DFT-LDA gives the (001) surface of Ga1 Hg1 [P2_13, cubic] (5.7 Å film) (remark: doubtful: it includes the strain energy of another functional's geometry) a surface energy of 0.35 J/m2.
vdW-DF-C09 predicts that the (110) surface of Mg1 O2 Zn1 [P4/mmm, tetragonal] (4.3 Å film) has a surface energy of 1.23 J/m2.
PET-OMat-S (machine-learned potential) gives the (111) surface of Ga3 Ti1 [Pm-3m, cubic] (6.8 Å film) a surface energy of 0.69 J/m2.
PET-OMat-S+D3(BJ) (machine-learned potential) gives the (11-20) surface of ScInN2 [P3m1] (3.5 Å film) a surface energy of 1.59 J/m2.
GGA-PBEsol gives the (100) surface of Mo1 Si4 W1 [C2/m, monoclinic] (3.9 Å film) a surface energy of 2.64 J/m2.
SCAN gives the (001) surface of monoclinic GaAlO3 (11.0 Å film) (remark: doubtful: it includes the strain energy of another functional's geometry) a surface energy of 2.34 J/m2.
GGA-PBEsol gives the (100) surface of CuBiOTe [P4/nmm] (6.0 Å film) a surface energy of 0.49 J/m2.
r²SCAN predicts that the (10-10) surface of Br6 Cd1 Cs2 Mg1 [P-3m1, trigonal] (6.6 Å film) has a surface energy of 0.10 J/m2.
vdW-DF-cx predicts that the (111) surface of Cu2 Ni1 [Fm-3m, cubic] (19.0 Å film) (remark: doubtful: it includes the strain energy of another functional's geometry) has a surface energy of 1.33 J/m2.
MEAM (force field) gives the (110) surface of face-centered cubic Ir (8.2 Å film) a surface energy of 3.06 J/m2.
GGA-PBEsol predicts that the (010) surface of Al2 Ga2 Sr1 [C2/m, monoclinic] (8.8 Å film) has a surface energy of 0.85 J/m2.
PET-OMat-S (machine-learned potential) predicts that the (010) surface of Ge2 S1 Sn1 Te2 [Cm, monoclinic] (4.2 Å film) has a surface energy of 0.18 J/m2.